According to r2SCAN ΔSCF on r2SCAN+rVV10 geometries, a Hf atom (in C12H33HfN4; bonded to 4 N, and to 2 O of the surface) of reacted Hf(NEtMe)4 (turned into C12H33HfN4 (with H from the slab, on Hf and O)) on hydroxyl-terminated monoclinic HfO2 (-111) (terminal OH: 2.3 nm⁻², bridging OH: 2.3 nm⁻², H2O: 2.3 nm⁻²) (at a coverage of 0.76/nm²) (remark: its lab check passed, but had no case like this; its calibration, in a metal, may not carry over; other products may be lower; less sure for a transition metal in a compound) has a Hf 4f7/2 BE (vs. E_vac of the adsorbate-free surface, one-point calibration to experiment) of 20.73 eV. According to RPBE ΔSCF on r2SCAN+rVV10 geometries, a Hf atom (bonded to 4 O, and to 2 Cu of the surface) of intact adsorbed Hf(OtBu)4 on clean (111) surface of copper (at a coverage of 0.67/nm²) (remark: its lab check passed, but had no case like this; its calibration, in a metal, may not carry over; less sure for a transition metal in a compound) has a Hf 4f7/2 core-level binding energy (CLBE, Fermi-level reference, aligned to one measured peak) of 15.83 eV. At the PBEsol ΔSCF on r2SCAN+rVV10 geometries level, a Hf atom (in Cl3Hf; bonded to 3 Cl, and to 2 O of the surface) of reacted HfCl4 (split into Cl3Hf (on O and W) and Cl (on W)) on W(110)-(2×1) with 0.5 ML of O in threefold hollow sites (at a coverage of 0.88/nm²) (remark: its lab check passed, but had no case like this; its calibration, in a metal, may not carry over; other products may be lower; less sure for a transition metal in a compound) shows a Hf 4f7/2 core-level binding energy (CLBE, Fermi-level reference, aligned to one measured peak) of 16.24 eV.